Simulation summary

DFT (r2SCAN) predicts that a vacancy–N defect pair (V_{As}–N_{As}) in gallium monoarsenide (in the q = -1 charge state) has an As Bader charge (one atom, 4.4 Å from the defect center) of -0.68 e, an As Bader charge (one atom, 4.5 Å from the defect center) of -0.67 e, an As Bader charge (one atom, 4.9 Å from the defect center) of -0.65 e, a mean Bader charge on 2 As atoms at 5.1 Å from the defect centre of -0.67 e, an As Bader charge (one atom, 5.3 Å from the defect center) of -0.67 e and an As Bader charge (one atom, 5.9 Å from the defect center) of -0.68 e.